Simulation summary

r2SCAN gives MoZrN [P4/nmm] a high-energy cut-off of the phonon spectrum of 70 meV.